First-principles data

1. PdNi₅Se₈ [F4̄3m]: MACE-MPA-0 (machine-learned potential) polycrystalline longitudinal sound velocity 4.397 km/s, transverse elastic wave velocity in the polycrystal 2.026 km/s, elastic Debye temperature θ_D 256.6 K
2. Nb₅Pt₃O [P6₃/mcm], neutral vacancy on the O sublattice (VO), 36 atoms per supercell, pure elements as reference: LDA (remark: doubtful: it includes the strain energy of another functional's geometry) formation enthalpy 4.84 eV
3. Hf5CN4 [I4/mmm], (001) surface, 11.3 Å film: LDA (VWN) electronic DOS in a window of about ±0.2 eV centered on the Fermi energy 0.336 states/eV per atom
4. TiTaAl₄ [Cmcm], neutral N interstitial (Nᵢ), 36-site supercell: PBEsol electronic DOS in a window of about ±0.4 eV centered on the Fermi energy 0.460 states/eV per atom
5. HfTa₃C₂As₂ [P3m1], Pb incorporated on the As sublattice (PbAs) (next to 3 Hf and 3 Ta), 1/8 substitution: LDA (remark: doubtful: it includes the strain energy of another functional's geometry) ΔE_sub 2.74 eV
6. Zr₂PdNiCu₂Ga₂ [P4̄m2], Zn incorporated on the Ga sublattice (ZnGa), 1/8 substitution: optB88-vdW electronic DOS in a window of about ±0.4 eV centered on the Fermi energy 0.460 states/eV per atom
7. Cd₄Zn₆Se₃STe₆ [Cm]: r2SCAN conduction-band effective mass 0.12 m_0
8. Y₅CS₅ [C2/m]: r²SCAN+SOC V/N 22.1 Å3/atom
9. Cu2SiS3 [Cmc21], B substituting for Si, 1 in 6: PBEsol calculated largest energy gap near the Fermi level 1.244 eV, calculated gap between the highest occupied and lowest unoccupied levels 0.000 eV; vs experiment: undoped Cu2SiS3 (phase not stated): band gap 2.56 eV
10. L12 VIr₃, W incorporated on the vanadium sublattice (W_V), 1/8 substitution: r2SCAN lattice constant a 3.818 Å, mean distance between the dopant and its 12 nearest neighbours 2.710 Å, atomic volume change ΔΩ/Ω_0 0.642 %
11. TaWMo₂ [P4/mmm], neutral Ta on the W site (TaW), 32 atoms per supercell, pure elements as reference: r2SCAN formation enthalpy -0.35 eV
12. (1 0 0) BaScAu surface [P4/nmm], 14.5 Å thick film: r2SCAN WF 2.48 eV
13. YMnC₂ [P6₃/mmc]: PBEsol electronic DOS in a window of about ±0.4 eV centered on the Fermi energy 0.532 states/eV per atom, spin polarization P close to the Fermi level 12.46 %, largest single-site spin moment (m_max) 1.643 Bohr magnetons
14. Ta₃Cr₈Ga [P3m1]: BLYP electronic DOS in a window of about ±0.4 eV centered on the Fermi energy 0.847 states/eV per atom
15. ZnTa2O6 [P42/mnm], (100) surface, 7.1 Å film: HSE06 calculated E_g (direct) 4.893 eV; vs experiment: bulk ZnTa2O6 (Pbcn): band gap 4.36 eV
16. Na₂Sb₂SeS₃ [Pm]: PBEsol (remark: doubtful) orientationally averaged effective hole mass (harmonic average) 0.688 m_0
17. Ti3Ni3Ge2Si [P-62m], neutral Si-on-Ge antisite, 27-atom cell: optB86b-vdW electronic DOS in a window of about ±0.4 eV centered on the Fermi energy 0.728 states/eV per atom
18. Sn₂Mo₂S₇Te [Cm], Se incorporated on the S sublattice (SeS) (site 4 of 5), 1/28 substitution: r²SCAN-L (remark: doubtful: it includes the strain energy of another functional's geometry) ΔE_sub 0.29 eV
19. (1 0 0) Mg₂SnSiP₄ surface [I4̄], 11.6 Å thick film: PBEsol calculated electronic band gap 1.23 eV
20. Cu2SnCl6 [R-3], sheet, 2 layers: vdW-DF-cx conduction-band effective mass 0.44 m_0
21. HfTiFeIr [F4̄3m], neutral Hf on the Ir site (HfIr), 32 atoms per supercell, pure elements as reference: PBEsol formation enthalpy 3.02 eV
22. SrMo₆PS₇ [P1], closely spaced dopants: HSEsol (remark: doubtful: the cells may differ in a second way, such as a distortion that only some of them made, so their differences needn't come from the stated change) electronic DOS in a window of about ±0.4 eV centered on the Fermi energy 0.192 states/eV per atom
23. ordered Mg₀.₁₂₅Cd₀.₈₇₅O [P3m1], Au incorporated on the Cd sublattice (AuCd) (site 2 of 3), 1/21 substitution: HSE06 calculated largest energy gap near the Fermi level 1.165 eV, calculated gap between the highest occupied and lowest unoccupied levels 1.165 eV, net spin magnetic moment per cell 1 Bohr magnetons, largest single-site spin moment (m_max) 0.356 Bohr magnetons
24. Fr5Br2I3 [C2/m]: PBEsol B_0 11 GPa
25. Ta₂CoNi₅Al₄ [I4/mmm]: MACE-MPA-0 (machine-learned potential) V/N 12.7 Å3/atom
26. HfMoPt₄Si₆ [Pm], Ge incorporated on the Si sublattice (GeSi) (next to 2 Hf, 2 Mo and 2 Pt), 1/12 substitution: PET-OMat-S (machine-learned potential) ΔE_sub 0.46 eV
27. PdAl₂ [Pnma], Ga incorporated on the Al sublattice (GaAl) (10-fold site), 1/16 substitution: rev-vdW-DF2 electronic DOS in a window of about ±0.4 eV centered on the Fermi energy 0.220 states/eV per atom
28. ordered ZrS₁.₅Se₀.₅ [C2/m], atomically thin sheet, 2 ML: HSE06+D3 cleavage energy E_cl 0.22 J/m²
29. Hf₄SnS₇Se₃ [P3m1], neutral vacancy on the Hf sublattice (VHf) (site 3 of 4), 45 atoms per supercell, pure elements as reference: r²SCAN+D3(BJ) formation enthalpy 7.90 eV
30. BaMgAg [Fmmm]: LDA electronic DOS in a window of about ±0.4 eV centered on the Fermi energy 0.710 states/eV per atom
31. BaPt4Si4 [I4/m], (100) surface, 16.9 Å film: HSEsol electronic DOS in a window of about ±0.2 eV centered on the Fermi energy 0.223 states/eV per atom
32. Hf₃GaN [Cmcm], neutral native N interstitial (Nᵢ), 30-site supercell: MGGAC electronic DOS in a window of about ±0.4 eV centered on the Fermi energy 0.413 states/eV per atom